Calculated properties

crystal	system	functional	remark	result
Fe ad-cluster of 3 atoms on Si(111) with full H termination, one H to each top Si atom	lowest-energy configuration found, surface reaction allowed	r2SCAN+rVV10	this method missed its lab check; it reacts with the surface, and a lower structure may well be missing	binding energy per atom relative to isolated adatoms (positive = bound) 0.48 eV; energy per metal atom referenced to the bulk phase of the metal 1.81 eV; mean adsorption energy per atom relative to free atoms (positive = exothermic) 3.07 eV
Co_5/NH-TiN(111) (full NH layer on the next N sites)	most stable configuration found, no reaction with the surface	r2SCAN+rVV10	this method missed its lab check; rests on an intact structure that is metastable against reacting with the surface; an idealized termination	binding energy per atom relative to isolated adatoms (positive = bound) 0.00 eV; adatom detachment energy (one atom, final state an isolated adatom) -0.80 eV; mean adsorption energy per atom relative to free atoms (positive = exothermic) 3.03 eV; energy to split into supported clusters of 3 and 2 atoms -1.17 eV
Rh4 cluster on a (101)-oriented α-cristobalite SiO2 substrate with an areal density of 4.9 Si-CH3/nm²	most stable configuration found, no reaction with the surface	rev-vdW-DF2	the same calculation in r2SCAN+rVV10 missed its lab check; an atom lies within the surface; rests on an intact structure that is metastable against reacting with the surface	binding energy per atom relative to isolated adatoms (positive = bound) 1.48 eV; adatom detachment energy (one atom, final state an isolated adatom) 2.99 eV
platinum cluster (n = 6) on a bare MgO(100) substrate	most stable configuration found, no reaction with the surface	rev-vdW-DF2	the same calculation in r2SCAN+rVV10 missed its lab check	binding energy per atom relative to isolated adatoms (positive = bound) 1.45 eV; adatom detachment energy (one atom, final state an isolated adatom) 1.94 eV; energy per metal atom referenced to the bulk phase of the metal 1.80 eV; energy to split into supported clusters of 4 and 2 atoms 3.28 eV; energy to split into supported clusters of 3 and 3 atoms 3.06 eV
homoepitaxial Mo cluster of 2 atoms on Mo(110)	most stable configuration found, no reaction with the surface	PBEsol	the same calculation in r2SCAN+rVV10 missed its lab check	binding energy per atom relative to isolated adatoms (positive = bound) 0.23 eV; adatom detachment energy (one atom, final state an isolated adatom) 0.47 eV; energy per metal atom referenced to the bulk phase of the metal 0.96 eV; mean adsorption energy per atom relative to free atoms (positive = exothermic) 6.16 eV
Ti3/Cu(111)	most stable configuration found, no reaction with the surface	RPBE	the same calculation in r2SCAN+rVV10 missed its lab check	binding energy per atom relative to isolated adatoms (positive = bound) 0.70 eV; adatom detachment energy (one atom, final state an isolated adatom) 1.36 eV; energy per metal atom referenced to the bulk phase of the metal 1.17 eV; mean adsorption energy per atom relative to free atoms (positive = exothermic) 3.65 eV
monolayer MoS2 with an adsorbed Cu_4 cluster	most stable configuration found, no reaction with the surface	PBEsol	the same calculation in r2SCAN+rVV10 missed its lab check	binding energy per atom relative to isolated adatoms (positive = bound) 0.61 eV; adatom detachment energy (one atom, final state an isolated adatom) 1.05 eV; energy per metal atom referenced to the bulk phase of the metal 1.67 eV; mean adsorption energy per atom relative to free atoms (positive = exothermic) 2.41 eV; energy to split into supported clusters of 2 and 2 atoms 1.32 eV
molybdenum cluster (n = 2) on a bare GaAs(110) substrate	lowest-energy configuration found, surface reaction allowed	HSE06+D3(BJ)//r2SCAN+rVV10	the same calculation in r2SCAN+rVV10 missed its lab check; it reacts with the surface, and a lower structure may well be missing; the program warned about an electronic state	binding energy per atom relative to isolated adatoms (positive = bound) 0.58 eV; mean adsorption energy per atom relative to free atoms (positive = exothermic) 3.50 eV